DFT results

PET-MAD-S 1.6 (machine-learned potential) gives Li₃Se₂TeTl [P4/mmm, no. 123] an enthalpy of formation of -0.7 eV/atom.
PBEsol predicts that Ge₃N₄ (trigermanium tetranitride) [I4̄3d, no. 220] (remark: doubtful) has an enthalpy of formation of -0.2 eV/atom. Experimentally, Ge3N4 (phase not stated) has a formation enthalpy of -65.3 kJ/mol (298 K).
r²SCAN predicts that In2Al5GaAs5N3 [Pm] has an enthalpy of formation of -0.5 eV/atom.
PBE predicts that O₂STeZr₂ [P2₁, no. 4] (remark: doubtful: it includes the strain energy of another functional's geometry) has an enthalpy of formation of -2.2 eV/atom.
PET-OMat-S (machine-learned potential) gives MoSe₄Ta [Cm, no. 8] (remark: doubtful: it includes the strain energy of another functional's geometry) an enthalpy of formation of -0.7 eV/atom.
SevenNet-0 (machine-learned potential) gives In₄MgO₈Zn [F4̄3m, no. 216] an enthalpy of formation of -1.7 eV/atom.
r²SCAN gives ordered AuAl₁.₂₅Ga₀.₇₅ [P4̄3m, no. 215] an enthalpy of formation of -0.4 eV/atom.
PBEsol gives AuLi₂Mg₃ [P3̄m1, no. 164] an enthalpy of formation of -0.3 eV/atom.